DFT results

1. Pt(111) (clean surface), reaction RuCpEt(CO)2 → Ru(C5H5)(CO)2* + Et* (RuCpEt(CO)2 = dicarbonyl(cyclopentadienyl)(ethyl)ruthenium), 1.07 nm² of surface per supercell: r²SCAN+rVV10 (remark: its electronic state is in doubt) net Bader charge of the reacting Pt atom at the TS 0.01 e, net Bader charge of the reacting Ru atom at the TS 0.77 e, net Bader charge of the reacting C atom at the TS -0.24 e